Computed values

Q: What does MACE-MPA-0 (machine-learned potential) give for molybdenum indium gallium oxide (Mo2InGaO8) (space group Imm2)?
A: The arithmetic mean of the Voigt and Reuss shear moduli is 69.10 GPa, the Hill-averaged Young's modulus is 184.7 GPa, the maximum zone-centre phonon frequency ω_max of the modelled cell is 711.4 cm⁻¹, the alloy formation enthalpy from the I41md parent compounds MoGaO4 and MoInO4 is 9.724 meV/atom, the Hill-averaged Poisson ratio is 0.337 and the polycrystalline longitudinal sound velocity is 6.917 km/s.

Q: What does r2SCAN+rVV10 give for intermetallic CoCu3Ni (space group Cm) (remark: doubtful: the cell and its end members may not have kept one structure)?
A: The alloy formation enthalpy from the I4/m parent compounds Co4Ni and Cu4Ni is 84.88 meV/atom.

Q: What does DFT (PBEsol) give for a (11-20) slab of intermetallic BaIr (space group R-3m) (d_slab = 4.4 Å)?
A: The work function Φ is 2.80 eV.

Task: estimate the PET-OMAD-S+D3(BJ) (machine-learned potential) result for Hg6Mg4Te3S5Se2 (space group C2).
Answer: volume per atom 26.6 Å³ per atom

Task: estimate the r2SCAN0 result for CdZnHgMgS4 (space group Cm) (remark: doubtful: it includes the strain energy of another functional's geometry).
Answer: alloy formation enthalpy from the Cm parent compounds Hg2ZnCdS4 and Mg2ZnCdS4 -4.780 meV/atom

Q: What does HSE12s give for a (100) slab of strontium calcium antimonide (SrCaSb) (space group I4/mmm) (d_slab = 12.1 Å) (remark: doubtful: a missing or small moment may come from starting with too little spin, or none)?
A: The calculated electronic band gap is 0.00 eV.

Task: estimate the r2SCAN meta-GGA result for rhodium bismuth phosphide (Rh9BiP5) (space group P1) (short dopant–dopant distance) (remark: doubtful: it includes the strain energy of another functional's geometry).
Answer: pair interaction energy E_int (negative values indicate attraction) 0.816 eV

Task: estimate the HSE06 hybrid DFT result for chromium molybdenum vanadium nitride (Cr2MoVN4) (space group P-6m2).
Answer: calculated electronic band gap 0.00 eV

Task: estimate the HSE12s result for the (11-20) surface of NaBeP (space group P-6m2) (3.7 Å film).
Answer: calculated lowest direct band-gap energy E_dir 1.657 eV

Task: estimate the HISS result for Tl incorporated on the Pb sublattice in a sheet of ZnPbSeTe (1-in-9 replacement) (remark: doubtful).
Answer: net μ_spin per cell 1 Bohr magnetons

Task: estimate the r2SCAN+D3(BJ) result for Hg4TeSO8 (space group P2).
Answer: volumetric mass density 7.247 g/cm3, average nearest-neighbour interatomic distance 1.817 Å, cell parameter a 6.421 Å, length of lattice vector b 4.566 Å, length of lattice vector c 8.523 Å and conventional-cell β 91.65 deg

Q: What does vdW-DF2 give for Fe substituting for Al in α-Al2O3 (space group R-3c) (1 in 16) (remark: doubtful: it includes the strain energy of another functional's geometry)?
A: The substitution energy E_sub is 4.81 eV.

Q: What does HSE03 give for a (11-20) slab of silver orthotellurate (Ag6TeO6) (space group R-3) (d_slab = 10.3 Å)?
A: The IP is 5.59 eV.

Task: estimate the r2SCAN meta-GGA result for DyLiRbCsBr6 (space group Pmmm).
Answer: maximum site-projected spin moment 4.798 Bohr magnetons

Task: estimate the r2SCAN meta-GGA result for Re incorporated on the Si sublattice in full-Heusler FeCo2Si (1-in-8 replacement) (remark: doubtful).
Answer: average DOS within approximately ±0.4 eV of the Fermi level 0.416 states/eV per atom, spin polarization ratio near the Fermi energy -9.38 %, net μ_spin per cell 50.03 Bohr magnetons and maximum site-projected spin moment 3.158 Bohr magnetons

Q: What does optB88-vdW give for N incorporated on the C sublattice (site 3 of 6) in Sn3Si5C6Ge2 (space group R3m) (x_N = 5.56%) (remark: doubtful: the cells may differ in a second way, such as a distortion that only some of them made, so their differences needn't come from the stated change)?
A: The average DOS within approximately ±0.4 eV of the Fermi level is 0.151 states/eV per atom.